Computed values

Task: estimate the vdW-DF2 result for Rb1 Sb1 Te2 [R3m, rhombohedral].
Answer: C13 15.61 GPa, C33 42.07 GPa, C44 13.40 GPa, Poisson's ratio (Hill) 0.276, polycrystalline longitudinal elastic wave velocity vl 2.991 km/s and isotropic aggregate VS 1.664 km/s

Task: estimate the rev-vdW-DF2 result for Pt3 S5 Se1 [R3, rhombohedral] (cell parameters taken from Mo3S5Se).
Answer: hole effective mass mh* harmonically averaged over directions 1.090 m_e

Q: What does HSE06+D3 give for S10 Sn1 Ti4 [C2/m, monoclinic]?
A: The minimum first-shell coordination distance d_min of Ti is 2.355 angstrom and the longest Ti bond length in the first coordination shell is 2.523 angstrom.

Task: estimate the PBEsol result for ScAsO4 [P21/c].
Answer: average electron effective mass 0.51 m_e

Task: estimate the r²SCAN+D3(BJ) result for Mo1 Nb2 Se8 Ta1 [Pmm2, orthorhombic].
Answer: heat of formation -0.90 eV/atom

Task: estimate the OFR2 result for TaMoCo4Al2 [P4/mmm].
Answer: atomic volume 12.6 Å3/atom

Task: estimate the MACE-MPA-0 (machine-learned potential) result for Ca4 O2 Se1 Te1 [Amm2, orthorhombic] (remark: without LO-TO splitting).
Answer: highest Γ-point phonon frequency 379 cm-1

Q: What does HISS+SOC give for Ga2 O1 Ti6 [Fm-3m, cubic]?
A: The calculated lowest direct bandgap is 0.412 eV and the hole effective mass mh* harmonically averaged over directions is 1.055 m_e.

Q: What does PBEsol give for Al3 Ta2 [Cmcm, orthorhombic]?
A: The calculated band gap Eg is 0.00 eV.

Q: What does r²SCAN+rVV10 give for Ru1 V2 [P-3m1, trigonal]?
A: The atomic volume is 13.1 Å3/atom.

Task: estimate the BLYP+D3(BJ) result for Cd4SSe3 [Pmm2].
Answer: calculated band gap Eg 0.73 eV

Q: What does PBEsol give for PdAuAl2 [Fm-3m]?
A: The atomic volume is 14.9 Å3/atom.

Task: estimate the PBEsol result for Ag1 Cu5 P1 [P4/mmm, tetragonal] (under biaxial strain of +2.4% in the (100) plane, other dimensions fixed).
Answer: mean density of states in a window of roughly ±0.2 eV centred on EF 0.354 states/eV per atom, E_strained − E_unstrained 13.04 meV atom⁻¹ and ⟨σ∥⟩ (tension positive) 6.469 GPa

Task: estimate the r2SCAN result for Al2Se3 [Pna21] (-1.6% uniaxial strain along [100]).
Answer: calculated lowest direct bandgap 1.632 eV
Experimentally, unstrained Al2Se3 (defect wurtzite, P63mc) has a band gap of 3.1 eV (300 K).

Task: estimate the evGW@r²SCAN result for Ga3 In5 S1 Se7 [P3m1, trigonal].
Answer: calculated band gap Eg 1.68 eV

Task: estimate the optB88-vdW result for Cr1 Ir1 Te1 [Cmcm, orthorhombic].
Answer: mean density of states in a window of roughly ±0.2 eV centred on EF 0.398 states/eV per atom

Task: estimate the PBEsol result for Ge1 Li2 S4 Zn1 [Pmn21, orthorhombic].
Answer: heat of formation -0.91 eV/atom

Q: What does r2SCAN give for Fe1 I1 O6 Rb1 [P312, trigonal] (at 20 gigapascals)?
A: The largest local magnetic moment (spin contribution) is 1.737 Bohr magnetons.

Q: What does r2SCAN give for Na1 S1 Se1 Y1 [R3m, rhombohedral]?
A: The atomic volume is 24.0 Å3/atom.

Q: What does rev-vdW-DF2+SOC give for Al4 Ca2 Pd1 Pt5 [Cmmm, orthorhombic] (remark: doubtful)?
A: The mean density of states in a window of roughly ±0.4 eV centred on EF is 0.274 states/eV per atom.

Task: estimate the SevenNet-0 (machine-learned potential) result for In1 N8 Sc6 Y1 [C2/m, monoclinic].
Answer: polycrystalline shear modulus in the Voigt-Reuss-Hill approximation 100.8 GPa, Hill Young's modulus EH 257.7 GPa, Poisson's ratio (Hill) 0.279, polycrystalline longitudinal elastic wave velocity vl 8.097 km/s, isotropic aggregate VS 4.483 km/s and θD from the mean sound velocity 647.3 K

Q: What does GW (G0W0@PBEsol) give for Mg2 Pb5 S5 Se2 [Cm, monoclinic] ([010] axis strained uniaxially by -2%)?
A: The calculated band gap Eg is 0.70 eV.

Task: estimate the LDA result for ordered In0.75Al0.25As [P1, triclinic].
Answer: atomic volume 26.4 Å3/atom

Q: What does SOGGA give for Mn2CoMg [F-43m] (remark: not the ground state)?
A: The C12 is 125.6 GPa, the C44 is 63.78 GPa, the largest local magnetic moment (spin contribution) is 3.271 Bohr magnetons and the Poisson's ratio (Hill) is 0.392.